Computed values

Compound; Case; Method; Remark; Energy of the transition state relative to the gas-phase reactant [eV]
loss of one H atom from adsorbed CH3CH2OH to the Mo(110) surface, leaving CH3CH2O* and H*, at a PF3 precoverage of 3.6 per nm²; slab cell with a surface area of 1.12 nm²; rev-vdW-DF2; "this method missed its lab check on clean surfaces' barriers; any barrier to entering the layer is left out"; -0.95
reaction Ru(dmbd)(CO)3* → Ru(CH3C(CH2)C(CH2)CH2)(CO)3* + H* on Ru(10-15) precovered with 5.9 CO per nm²; 1.69 nm² cell, dmbd: 2,3-dimethylbutadiene; optB88-vdW//rev-vdW-DF2; "the same calculation in rev-vdW-DF2 missed its lab check on clean surfaces' barriers; any barrier to entering the layer is left out"; -3.87